Computed values

Q: What does r2SCAN give for amorphous Fe48P21Co17B14 (remark: a learned potential made the glass)?
A: The ρ is 6.907 g/cm^3, the average coordination number is 11.2, the mean bond length ⟨d⟩ is 2.441 angstrom and the per-atom formation energy is -0.120 eV per atom.

Q: What does r2SCAN give for a-Zr$_{0.57}$Ta$_{0.27}$Si$_{0.1}$Nb$_{0.06}$O$_{2.165}$ (remark: a learned potential made the glass)?
A: The static relative permittivity is 20.0.

Task: estimate the r2SCAN with HSE06's shift result for a-Al$_{0.54}$Y$_{0.24}$Si$_{0.17}$B$_{0.05}$O$_{1.585}$ (remark: a learned potential made the glass).
Answer: computed optical gap E$_{opt}$ from Tauc extrapolation 6.19 eV and refractive index n at λ = 633 nm 1.715

Q: What does r2SCAN+rVV10 give for a-Sn$_{0.58}$Mg$_{0.2}$In$_{0.16}$W$_{0.06}$O$_{1.78}$ (remark: a learned potential made the glass)?
A: The ρ is 6.179 g/cm^3, the modulus of elasticity in tension is 118 GPa, the mean cation coordination number is 5.63, the mean bond length ⟨d⟩ is 2.066 angstrom and the per-atom formation energy is -1.97 eV per atom.

Task: estimate the r2SCAN result for B$_{22}$Co$_{66}$Ta$_{12}$ amorphous alloy (remark: a learned potential made the glass).
Answer: ρ 10.05 g/cm^3, average coordination number 12.0, mean bond length ⟨d⟩ 2.450 angstrom and per-atom formation energy -0.0356 eV per atom

Q: What does r2SCAN with HSE06's shift give for a-Al$_{0.88}$Sr$_{0.12}$O$_{x}$N$_{y}$ (N/(N+O) = 0.41) (remark: a learned potential made the glass)?
A: The computed optical gap E$_{opt}$ from Tauc extrapolation is 4.21 eV and the refractive index n at λ = 633 nm is 1.854.

Task: estimate the r2SCAN with HSE06's shift result for a-As$_{21}$S$_{79}$ (remark: a learned potential made the glass; this method failed a lab check: Tauc gap, between like materials).
Answer: computed optical gap E$_{opt}$ from Tauc extrapolation 2.30 eV

Task: estimate the r2SCAN with HSE06's shift result for a-As$_{30}$Ge$_{24}$Se$_{20}$Te$_{26}$ (remark: a learned potential made the glass; this method failed a lab check: Tauc gap, between like materials).
Answer: computed optical gap E$_{opt}$ from Tauc extrapolation 0.824 eV

Q: What does r2SCAN give for a-Zr$_{0.49}$Ti$_{0.4}$Y$_{0.11}$O$_{1.945}$ (remark: a learned potential made the glass)?
A: The static relative permittivity is 23.8.

Q: What does r2SCAN with HSE06's shift give for a-Al$_{0.51}$Si$_{0.49}$O$_{x}$N$_{y}$ (N/(N+O) = 0.26) (remark: a learned potential made the glass)?
A: The computed optical gap E$_{opt}$ from Tauc extrapolation is 5.43 eV and the refractive index n at λ = 633 nm is 1.713.

Task: estimate the r2SCAN with HSE06's shift result for a-Ge$_{34}$Sb$_{15}$Te$_{51}$ (remark: a learned potential made the glass; this method failed a lab check: Tauc gap, between like materials).
Answer: computed optical gap E$_{opt}$ from Tauc extrapolation 0.382 eV

Task: estimate the r2SCAN with HSE06's shift result for a-Si$_{0.84}$Na$_{0.16}$O$_{1.76}$ (remark: a learned potential made the glass).
Answer: computed optical gap E$_{opt}$ from Tauc extrapolation 6.92 eV and refractive index n at λ = 633 nm 1.458